LAK run on Pd₂BiSb [P6̄m2, hexagonal] finished: volume = 23.6 Å³/atom
PBEsol run on ZrTiPd₂Sn₂ [P4̄m2, tetragonal] finished: volume = 20.1 Å³/atom